{"compound": "(112̄0)-oriented GdAl₂Si₂ surface", "space_group": "#164", "system": "slab thickness = 4.2 Å", "method": "r2SCAN meta-GGA", "net spin moment [μ_B/atom]": 1.4}
{"compound": "rutile-type ZrO₂", "system": "neutral Hᵢ center, O-rich limit, 24-atom supercell", "method": "DFT-LDA", "remark": "doubtful: it includes the strain energy of another functional's geometry", "ΔEf [eV]": 1.3}
{"compound": "YNi₃AlB", "space_group": "#191", "system": "neutral V(Ni) center, relative to the pure elements, supercell of 36 atoms", "method": "DFT (PBEsol)", "ΔEf [eV]": 2.1}
{"compound": "(110)-oriented MgScZnIn surface", "space_group": "#216", "system": "slab thickness = 7.2 Å", "method": "r2SCAN+SOC", "mean density of states in a window of roughly ±0.2 eV centred on EF [states/eV per atom]": 0.567}
{"compound": "Ti3Mo5", "space_group": "C2/m", "method": "vdW-DF3-opt1", "calculated VBM–CBM gap [eV]": 0.0}
{"compound": "(010)-oriented Mg₃HfTi₂N₆ surface", "space_group": "#12", "system": "slab thickness = 13.8 Å", "method": "optB88-vdW", "CBM depth below vacuum [eV]": 3.7}
{"compound": "(100)-oriented Pd₈Al₂Sb surface", "space_group": "#12", "system": "slab thickness = 13.2 Å", "method": "r2SCAN+SOC", "remark": "doubtful: it includes the strain energy of another functional's geometry", "surface energy γ [J m-2]": 1.6}
{"compound": "InN", "space_group": "#216", "system": "W(In) center, 1-in-27 replacement", "method": "HSE06 hybrid DFT", "calculated maximum gap around the Fermi energy [eV]": 0.323, "calculated E_LUMO − E_HOMO [eV]": 0.000, "experiment": "undoped InN (zincblende, F-43m): band gap 0.61 eV (direct)"}
{"compound": "CaTiF6", "space_group": "C2/m", "system": "(100) surface, 12.3 Å film", "method": "r2SCAN meta-GGA", "CBM depth below vacuum [eV]": 4.6}
{"compound": "CaLaZnIn", "space_group": "#216", "method": "r2SCAN meta-GGA", "mean density of states in a window of roughly ±0.4 eV centred on EF [states/eV per atom]": 0.538}
{"compound": "LaTa2Fe3", "space_group": "P4/mmm", "system": "(110) surface, 8.6 Å film", "method": "r2SCAN+rVV10", "mean density of states in a window of roughly ±0.2 eV centred on EF [states/eV per atom]": 0.869, "degree of spin polarisation around EF [%]": -13.47, "largest single-site spin moment (m_max) [Bohr magnetons]": 2.480}
{"compound": "Ba₂YS₃", "space_group": "#12", "method": "r2SCAN meta-GGA", "formation energy from the elements [eV per atom]": -2.4}
{"compound": "ordered Hf₁.₅Zr₀.₅CN", "space_group": "#12", "system": "neutral V(Hf) center (next to 3 C and 3 N), relative to the pure elements, supercell of 32 atoms", "method": "DFT (PBEsol)", "ΔEf [eV]": 5.6}
{"compound": "PdAuIn₂", "space_group": "#225", "method": "MACE-MPA-0 (machine-learned potential)", "remark": "without LO-TO splitting", "top zone-centre optical mode [cm^-1]": 119}
{"compound": "Sc₂TiN₃", "space_group": "#139", "system": "B(N) center (next to 5 Sc and 1 Ti), 1-in-15 replacement", "method": "PBEsol+DMFT", "largest lasting magnetic moment of any d shell in the paramagnetic regime [Bohr magnetons]": 0.054, "highest instantaneous on-site magnetic moment of the d electrons [Bohr magnetons]": 1.407}
{"compound": "ordered GaP₀.₆₂₅Sb₀.₃₇₅", "space_group": "#6", "system": "neutral Ga(P) center (site 4 of 5), relative to the pure elements, supercell of 32 atoms", "method": "SevenNet-l3i5 (machine-learned potential)", "ΔEf [eV]": 1.1}
{"compound": "Pu₃Ga", "space_group": "#221", "method": "DFT (PBEsol)", "remark": "not the ground state", "calculated VBM–CBM gap [eV]": 0.0}
{"compound": "SrGe₂P₂", "space_group": "#166", "system": "Si(P) center, 1-in-14 replacement", "method": "rVV10", "mean density of states in a window of roughly ±0.4 eV centred on EF [states/eV per atom]": 0.123}
{"compound": "Ba₆PtS₅", "space_group": "#12", "system": "Cl(S) center (site 3 of 3), 1-in-15 replacement", "method": "HSE06 hybrid DFT", "calculated maximum gap around the Fermi energy [eV]": 3.105, "net spin magnetization integrated over the cell [Bohr magnetons]": 1, "largest single-site spin moment (m_max) [Bohr magnetons]": 0.029}
{"compound": "In2SnS", "space_group": "I-42d", "method": "PET-OMat-S (machine-learned potential)", "bulk modulus [GPa]": 35}
{"compound": "Cs₂MgI₄", "space_group": "#139", "method": "DSH", "calculated VBM–CBM gap [eV]": 4.7}
{"compound": "Sc₅Cu₂", "space_group": "#15", "system": "neutral V(Sc) center (next to 4 Cu and 8 Sc), simulation box of 28 atoms", "method": "DFT (PBEsol)", "mean density of states in a window of roughly ±0.4 eV centred on EF [states/eV per atom]": 1.153}
{"compound": "(010)-oriented ordered In₀.₈Al₀.₂P₀.₂Sb₀.₈ surface", "space_group": "#44", "system": "slab thickness = 11.2 Å", "method": "HLE17", "ionization potential (IP) [eV]": 5.6}
{"compound": "MnPd7", "space_group": "Fm-3m", "system": "neutral Pd vacancy (next to 12 Pd), 32-atom cell", "method": "DFT (PBEsol)", "remark": "not the ground state", "average outward breathing displacement of the defect's nearest neighbours [angstrom]": -0.037, "greatest distance moved by any host atom [angstrom]": 0.037}
{"compound": "(100)-oriented BaAuAl₂Ge surface", "space_group": "#107", "system": "slab thickness = 11.1 Å", "method": "DFT (PBEsol)", "surface energy γ [J m-2]": 0.9}
{"compound": "UCu₂Ge₂", "space_group": "#139", "method": "HSE12", "net spin moment [μ_B/atom]": 0.6, "experiment": "saturation moment per atom 0.176 μB"}
{"compound": "RuCo₂Ni₃Al₆", "space_group": "#25", "system": "Cu(Ni) center (next to 8 Al, 5 Ni and 1 Ru), 1-in-6 replacement", "method": "r2SCAN meta-GGA", "lattice constant a [angstrom]": 2.940, "cell length b [angstrom]": 5.776, "cell parameter along the c axis [angstrom]": 8.504, "average distance from the dopant site to its 14 nearest neighbors [angstrom]": 2.690, "per-atom volume change ΔV/V0 [%]": 0.764}
{"compound": "Pd₁₂In₃Sb", "space_group": "#123", "system": "neutral Sb(In) center (site 1 of 2), relative to the pure elements, supercell of 32 atoms", "method": "optPBE-vdW", "remark": "doubtful: it includes the strain energy of another functional's geometry", "ΔEf [eV]": 0.0}
{"compound": "Ta8Ag", "space_group": "I4/mmm", "method": "MS-PBEl", "calculated VBM–CBM gap [eV]": 0.0}
{"compound": "Sn₂Si₆C₇Ge", "space_group": "#160", "system": "neutral V(Sn) center (site 1 of 2), simulation box of 48 atoms", "method": "HSE06 hybrid DFT", "mean density of states in a window of roughly ±0.4 eV centred on EF [states/eV per atom]": 0.120}
{"compound": "MgNi2AuN", "space_group": "P4/mmm", "system": "Cd substituting for Mg, 1 in 6", "method": "r2SCAN meta-GGA", "mean density of states in a window of roughly ±0.4 eV centred on EF [states/eV per atom]": 0.613}
{"compound": "Ti2Pt3S5Se5", "space_group": "Cm", "system": "sheet, 1 layer", "method": "r2SCAN+D3(BJ)", "calculated Eg^dir [eV]": 0.856}